Q: What does DFT (r2SCAN) give for CoCu5 (Cmmm)?
A: The formation energy per atom is 0.08 eV atom⁻¹.

Q: What does DFT (r2SCAN) give for Ca3PbTe2Br4 (Pm) (remark: doubtful: it includes the strain energy of another functional's geometry)?
A: The formation energy per atom is -1.88 eV atom⁻¹.

Task: estimate the DFT-PBEsol result for HgSnS2 (R-3m).
Answer: formation energy per atom -0.30 eV atom⁻¹

Task: estimate the DFT (LDA) result for CaCd2GeSi (I4mm).
Answer: formation energy per atom -0.28 eV atom⁻¹